Computed values

Q: What does HSE06 + Boltzmann transport with a constant mean free path give for CaCuSn (#44) (r2SCAN structure, axes a < c < b) (remark: the same calculation in r2SCAN missed its lab check; so anisotropic that a polycrystal's value can lie far from the mean)?
A: The single-band carrier concentration at 295 K from the absolute value of the mean R_H is 1.58 ×10²² cm⁻³ and the μ_Hall/ℓ (T = 295 K, MFP ℓ in nm) is 1.45 cm²/(V s).